Calculated properties

Compound  Symmetry  System  Functional  Remark  Result
Sc₂InGaO₆  R3, No. 146  under uniaxial strain of +0.75% in the [11-20] direction  AM05  -  computed smallest direct gap 3.224 eV
Ta₂CoAl₃  R-3m, No. 166  -  EAM (force field)  doubtful: it relaxed to a cell whose proportions differ from the given one's by over 8%  elastic tensor component C44 34.60 GPa; Poisson's ratio νH in the Hill approximation 0.368; polycrystalline longitudinal elastic wave velocity vl 4.489 km s⁻¹; shear sound speed (polycrystalline) 2.050 km s⁻¹; ΘD (elastic) 273.1 K
TlInCl₆  C2, No. 5  under biaxial strain of -1.2% in the (001) plane  mBEEF  doubtful  hole effective mass mh* harmonically averaged over directions 2.495 m_0
YCuSnS₃  P2₁/m, No. 11  under biaxial strain of +1.5% in the (001) plane  HSE  -  computed band-gap energy 2.10 eV
Ga₃Al₄P₆N  R3m, No. 160  -  PET-MAD-S 1.6 (machine-learned potential)  without LO-TO splitting  top zone-centre optical mode 614 cm⁻¹
CoNi₄Ru₂Ge₄  P3m1, No. 156  -  PET-OMat-S (machine-learned potential)  -  mean atomic volume 13.2 Å3/atom
SnGe₄Se₅  Immm, No. 71  -  r²SCAN  -  formation energy per atom -0.18 eV atom⁻¹
VCo2Sn  Fm-3m  -  HSE  -  formation energy per atom -0.20 eV atom⁻¹
HgGa₂Te₂Se₂  P1, No. 1  -  MVS  -  electron effective mass 0.19 m_0
LaZr₂Ir₂  I4/mmm, No. 139  -  HSE  doubtful: it includes the strain energy of another functional's geometry  formation energy per atom -0.91 eV atom⁻¹
IrCo₄Ni₂  R3m, No. 160  under biaxial strain of -2% in the (0001) plane  GGA-PBEsol  -  mean atomic volume 10.8 Å3/atom
Ta3V3In2  I4mm  -  MACE-MPA-0 (machine-learned potential)  without LO-TO splitting  top zone-centre optical mode 196 cm⁻¹
NiIr₂Si₂  P-3m1, No. 164  -  GGA-PBEsol  -  formation energy per atom -0.59 eV atom⁻¹
K₂Sn₂O₅  C2/m, No. 12  -  HSE  -  computed band-gap energy 2.92 eV
WSeBr₂I₂  P1, No. 1  -  rev-vdW-DF2  -  formation energy per atom -0.52 eV atom⁻¹
BaSrPbRuO₆  F-43m, No. 216  -  HSE  not the ground state  total magnetic moment per atom 0.32 μB/atom
NpAlGa  P63/mmc  -  DFT-LDA  -  density of electronic states g(E) within roughly 0.4 eV on either side of the Fermi level 1.700 states/eV per atom; degree of spin polarisation around EF 24.63 %; largest local spin magnetic moment μ_spin 2.771 μB; E_rel (reference: P6/mmm ordering, 20% unlike pairs) 14.29 meV atom⁻¹
TiRu₅Al₄  P4/mmm, No. 123  -  r²SCAN  -  mean atomic volume 13.5 Å3/atom
Te₃Se₄  C2/m, No. 12  pressure: 6 GPa  r2SCAN+D3(BJ)  -  density of electronic states g(E) within roughly 0.2 eV on either side of the Fermi level 0.349 states/eV per atom
WAlO4  C2/m  -  vdW-DF  -  computed smallest direct gap 1.229 eV
IrCuAl  Imma, No. 74  -  DFT-LDA  -  mean atomic volume 12.5 Å3/atom
Co3Pd2Pt3  P3m1  -  AM05  -  density of electronic states g(E) within roughly 0.2 eV on either side of the Fermi level 1.063 states/eV per atom; degree of spin polarisation around EF -59.04 %; largest local spin magnetic moment μ_spin 1.972 μB
C₆N₄ (TCNE)  P2₁/c, No. 14  -  HSE06+D3  -  length of lattice vector a 6.991 Å; cell parameter along the c axis 9.621 Å; density 1.336 g/cm3; mean nearest-neighbour distance 1.194 Å; β angle of the conventional unit cell 129.6 degrees; smallest separation between any carbon atom and another atom 1.152 Å
K2Ru4As3P  Amm2  -  HSE  -  computed band-gap energy 0.00 eV